DFT results

Within r2SCAN, Ba2PtPdSn4 (Amm2) is found to have a ΔHf of -0.8 eV atom⁻¹.
In4PAsSb2 (C2) was studied in vdW-DF2 (remark: doubtful: it includes the strain energy of another functional's geometry), where its ΔHf equals -0.1 eV atom⁻¹.
LiFeBr2I2 (C2) (-1.5% biaxial strain in the (001) plane) was studied in HSE06, where its calculated bandgap energy equals 2.6 eV.
Within LDA, Al2NiFe (P4/mmm) (remark: doubtful: differences from other cells or methods may come from unequal k-meshes, smearings or other settings) is found to have a lowest zone-centre optic mode frequency (negative when imaginary) of 202.4 1/cm.